Computed values

* Pd5SiAs [P4/mmm, No. 123]: MACE-MPA-0 (machine-learned potential) elastic constant C44 75.74 GPa, Poisson's ratio (Hill average) 0.344, longitudinal speed of sound in a polycrystal 4.915 km/s, transverse speed of sound in a polycrystal 2.400 km/s, elastic Debye temperature 321.5 K